Calculated properties

Compound	Symmetry	System	Method	Remark	Result
fluorinated MgO(111), with 13.1 bridging F per nm²	-	recoil ejection of MgF from the surface, kick along the outward normal to the group MgF as a whole with ligands that it shared with its neighbours, which has 3 Mg-O, 2 Mg-F and 2 F-Mg bonds to the surface and whose Mg lies 0.96 Å below the highest atom, 0.91 nm² cell at 0 K	PBEsol on r²SCAN geometries	not checked against measurements	single-point removal energy of neutral MgF with no geometry optimization 10.39 eV
Co(CH3N(CH2)CH2CH2N(CH3)CH3)Cl2 adsorbed on Al/Co-terminated CoAl(110)	-	-	RPBE//rev-vdW-DF2	the same calculation in rev-vdW-DF2 missed its lab check	energy of formation from Co(s), CH₄(g), NH₃(g), HCl(g) and H₂(g) 6.87 eV
splitting of surface-bound Mo(NH)(OH) into surface-bound MoO(NH) and one hydrogen adatom on the (001) face of beta-Mo₂N terminated by molybdenum and nitrogen	-	-	r²SCAN+rVV10//rev-vdW-DF2	this method puts whole depositions too far uphill	reaction energy for separately adsorbed reactants and products -0.60 eV
amorphous InGaZnO4 with 6.9 OH per nm²	-	bis(ethylcyclopentadienyl)ruthenium adsorbed on a full inhibitor layer of (dimethylamino)trimethylsilane (bound by SiMe3(NMe2) + H* → SiC3H9* + C2H7N; 3.4 per nm²), less one molecule per cell,, 1.16 nm² cell	transition-state theory on r²SCAN+rVV10	not checked against measurements; one patch of a glass that a learned potential made; the slab has a lower form; with estimated vibrations	kB T² d ln k_des/dT for molecular desorption at 250 °C 0.62 eV; log10(A_des / s⁻¹) for molecular desorption at 250 °C 18.2; log10[k_des,mol (s⁻¹)] at 150 °C 10.8; log10[k_des,mol (s⁻¹)] at 250 °C 12.3
In-Ga-Zn oxide (amorphous, 3:1:2 metal atomic ratio)	-	In atom (bonded to 6 O at 2.13 to 2.24 Å), pristine structure from quench run 2	HSE06 on r²SCAN geometries	such values missed their lab check, which had only other elements; a learned potential made the glass	quadrupole coupling constant C_Q of ¹¹⁵In 65 MHz
gas-phase dissociation 1-C4F8 → CF2CFCF2CF2 + F	-	parent molecule: octafluoro-1-butene	ωB97M-V//ωB97X-D3(BJ)	not checked against measurements	BDE(0 K) 5.38 eV
amorphous In-Ga-Zn oxide (In:Ga:Zn = 5:1:3)	-	O atom (bonded to 3 In; 3.26 Å from the defect) at an O vacancy holding one H (charge +1; as H on metal; the missing O was bonded to 2 In, 1 Ga and 1 Zn; nearest metals In at 2.0 Å, In at 2.2 Å, Zn at 2.5 Å, Ga at 2.8 Å and Zn at 3.6 Å)	r2SCAN	not checked against measurements; a learned potential made the glass; the structure isn't a minimum in HSE06; without the cell's charged background, about 0.2 eV higher per unit of positive charge; with the core hole its sign may differ	initial-state O 1s core-level binding energy shift relative to the O average in the defect-free film -0.58 eV; initial-state O 1s core-level binding energy shift relative to the same atom in the defect-free structure 0.03 eV
gaseous Si2Me6⁺	-	doublet, cation of: hexamethyldisilane	ωB97X-D3(BJ)	-	zero-point energy 6.065 eV
adsorbed SiF on Si-terminated PtSi(011), with lattice axes ordered b < a < c	-	simulation cell of 1.58 nm² in the surface plane	rev-vdW-DF2	not checked against measurements; lies above a mixture of thinner and denser layers in rev-vdW-DF2	mean energy of formation per adspecies at a surface density of 5.1 nm⁻², relative to HF(g), SiH₄(g) and H₂(g) -1.52 eV
bare (100) face of TiN	-	reaction Mo(NtBu)2(NMe2)2 → Mo(NtBu)2(NMe2)* + NMe2* (Mo(NtBu)2(NMe2)2 = bis(tert-butylimido)bis(dimethylamido)molybdenum) at a full inhibitor layer of trimethoxy(propyl)silane (bound by Si(nPr)(OMe)3 → SiC5H13O2* + CH3O*; 1.7 per nm²), less one molecule per cell,, lateral cell area: 1.78 nm²	optB88-vdW//r²SCAN+rVV10	not checked against measurements; from a constrained structure, not a true saddle	TS energy relative to separated reactants 0.59 eV; activation barrier from the adsorbed state 1.50 eV; inhibitor-induced shift in transition-state energy (inhibited minus uninhibited surface, each at its best site) 3.21 eV
the Σ5 (110)/(7-10)[001] asymmetric tilt grain boundary in diamond-cubic Si	-	-	r2SCAN	not checked against measurements	work of decohesion to relaxed, pristine free surfaces 2.86 J/m^2; ideal brittle fracture energy of the perfect lattice on the GB planes 3.30 J/m^2
Ru	P6₃/mmc	(0001) cleavage with H occupying interstitial sites on the fracture plane, 31.58 H atoms/nm² (2 per primitive in-plane cell), charge-neutral supercell, cleaved between atomic layers 2.13 Å apart	RPBE on rescaled r²SCAN geometries	not checked against measurements	ideal work of separation to form two relaxed surfaces 0.384 J/m^2
4H-SiC (P63mc) doped with tellurium to 1.3×10²¹ cm⁻³ (2.78% of the carbon sites)	-	periodic array of neutral dopants, site beside 4 Si (hexagonal), at the undoped r2SCAN lattice, site symmetry m, no spin-orbit coupling	TASK on r²SCAN geometries	not checked against measurements; another form is close in energy, and other methods may prefer it; the valence band edge is ill-defined	theoretical mean energy of the lowest impurity band in the gap (above the valence band edge) 0.13 eV; theoretical bottom of the lowest impurity band in the gap (above the valence band edge) -0.25 eV; theoretical top of the lowest impurity band in the gap (above the valence band edge) 0.53 eV; filling of the lowest impurity band in the gap 100 %; share on Te of the lowest impurity band in the gap 26 %; share on Te's neighbors of the lowest impurity band in the gap 7 %
one H2S molecule on free-standing monolayer h-BN with a triangular nine-atom hole (six B and three N) whose 9 rim atoms each carry one H	-	at the transition state for permeation	HSE06-D3(BJ) on r²SCAN+rVV10 geometries	-	theoretical Eg at Γ (96-atom periodic sheet) 5.38 eV
amorphous SiO2 with 4.1 OH per nm²	-	reaction [C5H8O2]H* + RuO4 → [C5H8O2]ORuO2(OH)* at a full inhibitor layer of pivalic acid (bound by tBuCOOH + OH* → C5H9O2* + H2O; 2.8 per nm²), less one molecule per cell,, 1.45 nm² cell, gas at 10 Pa	transition-state theory on HSE06-D3(BJ)//r²SCAN+rVV10	not checked against measurements; its electronic state is in doubt; one patch of a glass that a learned potential made; the slab has a lower form; with estimated vibrations	kB T² d ln k/dT for the reaction from the adsorbed state at 250 °C 1.26 eV; log10 k_fwd (k_fwd in s⁻¹, adsorbed reactant) at 250 °C 0.0; log kb (base 10, backward reaction, s⁻¹) at 250 °C -13.7; log10 of the reaction probability per surface collision at 250 °C -10.8
the reaction CHCHCCC* → CHCHC* + C2* on Ni/Si-terminated NiSi(111)	-	-	harmonic transition-state theory on optB88-vdW//rev-vdW-DF2	the same calculation in rev-vdW-DF2 missed its lab check on barriers; the surface itself rearranges	base-10 logarithm of the forward reaction rate constant in s⁻¹ at 200 °C -4.4; base-10 logarithm of the forward reaction rate constant in s⁻¹ at 300 °C -1.2; base-10 logarithm of the forward reaction rate constant in s⁻¹ at 400 °C 1.0; log10 kb (s⁻¹ per site, unit coverages) at 300 °C -2.5
pristine Pt(111)	-	C atom (in C8H10O2Ru; bonded to 3 C and Ru; one of 2 alike) of the adsorbed product of the step Ru(dmbd)(CO)3 → Ru(dmbd)(CO)2* + CO* (dmbd = 2,3-dimethylbutadiene), at a coverage of 0.94/nm²	PBEsol ΔSCF on r²SCAN+rVV10 geometries	its lab check passed, but had no case like this; the program warned about the relaxation's electronic state; the product may have lower forms; a charge-transfer final state, so the main line may lie higher	Fermi-referenced C 1s XPS binding energy calibrated to a single measured peak 284.66 eV
amorphous Al2O3 with 7.2 OH per nm²	-	reaction [C2H5S]* + MoCl5 → Cl* + [C2H5S]MoCl4 at a full inhibitor layer of ethanethiol (bound by EtSH + OH* → C2H5S* + H2O; 4.5 per nm²), less one molecule per cell,, 1.11 nm² cell, gas at 10 Pa	transition-state theory on optB88-vdW//r²SCAN+rVV10	not checked against measurements; from a constrained structure, not a true saddle; one patch of a glass that a learned potential made; the slab has a lower form; with estimated vibrations	log10 k_fwd (k_fwd in s⁻¹, adsorbed reactant) at 400 °C 6.5
zinc blende GaAs	F4̄3m	interstitial K atom	DD-RSH-CAM	a lower state may be missing; this method missed its lab check	highest stable charge q 1 e; lowest stable charge state 0.00 e
hydrogenated a-SiC containing 42 atom % H (Si₄₀C₄₄H₆₀ supercell)	-	reaction Si-H + NH3 → Si-NH2 + H2 of one molecule with one Si-H bond, at one 1.48 Å bond picked as typical, with the attacked Si bonded to 1 H, 1 C and 2 Si, and the leaving H to 1 Si	rev-vdW-DF2 on r²SCAN+rVV10 geometries	the same calculation in r2SCAN+rVV10 missed its lab check on reaction energies; the glass is a bond-switching model	reaction energy ΔE (from the isolated molecule and bare glass, byproduct released as gas, negative if favorable) 0.32 eV
missing O atom near the interface of amorphous Al₂O₃ with amorphous In₃GaZn₂O₈	-	1.4 Å into the amorphous Al2O3 from interface 2, total charge +2, reaction: H in the O vacancy + H on a nearby anion → the vacancy + H2	r²SCAN + harmonic transition-state theory	one path at one site in one model; the products have a lower arrangement; only H's modes are counted, with one too many at the saddle; no tunnelling; not checked against measurements	reverse H/D kinetic isotope effect at 125 °C 1.0; reverse H/D kinetic isotope effect at 400 °C 1.1
amorphous Ta₂O₅ surface with an OH density of 4.7 nm⁻²	-	full inhibitor layer of bis(dimethylamino)dimethylsilane (bound by SiMe2(NMe2)2 + H* → SiC4H12N* + C2H7N), surface cell area 1.27 nm², 3.1 molecules nm⁻²	r²SCAN+rVV10	one patch of a glass that a learned potential made; the slab has a lower form	highest occupied state of the slab referenced to the vacuum level -4.62 eV; slab CBM position on the absolute (vacuum) energy scale -2.38 eV
4H-SiC	-	Gd-on-C substitution, substitutional site 2a, coordination number 4 with Si ligands, mean bond length at the site 1.89 Å	r²SCAN with HSE06 band edges	a further charge may be stable; this method missed its lab check	lowest stable charge state -1 e
the aqueous cleavage of the Ge-Ge bond of GeH(GeH3)(SiH3)-GeH3 (a cluster model of SiGe) by HF2⁻	-	3 further explicit waters, etchant at 1 mol/L, an alternative to the lowest path found, direct path with no adduct	r²SCAN-D4/SMD//B3LYP-D4	this method missed its lab check; ωB97M-V's barriers for Ge and SiGe are far above those from measured etch rates	ΔG‡ at 25 °C (maximum rise in G from the reactants or any prior minimum) 154.3 kJ mol⁻¹
gas-phase dissociative electron attachment e⁻ + i-C4H10 → tBu⁻ + H	-	parent molecule: isobutane	CCSD(T)//ωB97X-D3(BJ)	not checked against measurements	minimum energy thermochemically required for the reaction at 0 K 4.11 eV
cleavage of one H atom from adsorbed CHOH to form HCO* and H* on the Sc/Si termination of ScSi(010) (axes chosen so that c < a < b)	-	-	RPBE//rev-vdW-DF2	the program warned about an electronic state	activation energy (Ea) relative to the adsorbed reactant state 0.62 eV
vapor-phase oxidative addition (OA) step W(CO)₅ + SiH₂Cl₂ → W(SiH₂Cl)Cl(CO)₅	-	-	transition-state theory with Eckart tunneling on ωB97M-V//ωB97X-D3(BJ) (ωB97X-V for some structures)	this method missed its lab check on rates; overstated, as the saddle lies below the reactants; may be far slower at low pressure	log10 of the per-collision reaction probability at 100 °C in the high-pressure limit -4.9; log10 of the per-collision reaction probability at 200 °C in the high-pressure limit -5.1; log10 of the per-collision reaction probability at 300 °C in the high-pressure limit -5.1; log10 of the per-collision reaction probability at 400 °C in the high-pressure limit -5.2
β-Si₃N₄	P6₃/m	complex formed by a C-on-N substitution and an interstitial H atom, charge -1, spin 1/2, on the N site with 3 Si at a mean 1.74 Å, about Cs symmetry, nucleus: Si with 4 N at 1.73 to 1.84 Å, with the most spin, mean of 2 alike	DD-PBE0 on HSE06 geometries	this charge is never the stable one	spin-up minus spin-down electron count in the atom's Voronoi cell 0.222 electrons
single Rh atom adsorbed on Mo(110) precovered with a (2×1) half monolayer of O in threefold hollows	-	-	transition-state theory on rev-vdW-DF2 with r²SCAN+rVV10's prefactor	the same calculation in r2SCAN+rVV10 missed its lab check on barriers; the adatom is metastable, as it's lower once it enters or rearranges the surface; the prefactor is assumed, and may be tenfold off	per-path rate constant for hopping in the direction with the second-lowest barrier at 25 °C 1.2e-11 s⁻¹; per-path rate constant for hopping in the direction with the second-lowest barrier at 100 °C 6.1e-07 s⁻¹; per-path rate constant for hopping in the direction with the second-lowest barrier at 250 °C 0.14 s⁻¹; per-path rate constant for hopping in the direction with the second-lowest barrier at 400 °C 130 s⁻¹
tetragonal P42/nmc ZrO₂ with Sc and Ta substituting 12.5% and 12.5% of the cations, respectively	-	unstressed, disorder represented by a single Zr₂₄Sc₄Ta₄O₆₄ quasirandom cell	HSE06	not checked against measurements; the tetragonal cell is distorted, and is tetragonal only on average	tr(ε∞)/3 4.66
individual Ru atom on a free-standing 1H-WSe₂ monolayer in which O occupies one Se site of the upper Se plane	-	-	HSE06+rVV10 on r²SCAN+rVV10 geometries	not checked against measurements; a trap on the path costs more to leave; assumes that the spin changes freely	energy barrier for penetration through the sheet from above, measured from the landing site 1.40 eV; Ea for penetration of the sheet from below, from the landing site 1.51 eV
Gd-doped wurtzite Al₀.₇₅Sc₀.₂₅N with Gd on 2.08% of cation sites	-	unstressed, disorder represented by a single Al₃₅Sc₁₂GdN₄₈ quasirandom cell	r2SCAN	not checked against measurements	unit-cell dimension a 3.236 Å; lattice parameter c 5.034 Å